First-principles data

Formula	Space group	System	Functional	Result
Hf4RhIn	P4/mmm	+2.4% biaxial strain in the (001) plane, other dimensions held	r²SCAN+rVV10	calculated energy gap 0.00 eV
NaZnAs	P-6m2	-	MN12-SX	calculated minimum direct energy gap 1.071 eV
Al4P2AsSb	Amm2	-	vdW-DF-cx	average electron effective mass 0.28 m_0
Mg2Hg4SeS5	Cm	-	PET-OMAD-S (machine-learned potential)	enthalpy of formation -0.58 eV/atom
MgPtO3	R3c	-	r²SCAN+D3(BJ)	directionally averaged hole effective mass (harmonic mean) 1.692 m_0
TiAl5	C2/m	-	HSE12s	calculated energy gap 0.00 eV
KRb3Sr4As4	I4mm	-	Hartree-Fock+SOC	volume 43.8 Å³/atom
Si6CSn2Ge3	C2	+1.6% biaxial strain in the (001) plane	SevenNet-0 (machine-learned potential)	lowest zone-center optical phonon frequency (negative if imaginary) 72.17 cm-1